Calculated properties

## 180° polarization domain wall on (11-20) in wurtzite-structure GaN, armchair polarity-inversion boundary at -1% biaxial strain across the c axis
r²SCAN+rVV10 results
mean Ga bond length inside a domain: 1.934 Å
average gallium bond length at the domain wall: 1.927 Å
average bond distance around Ga in the transition state of domain-wall migration: 1.922 Å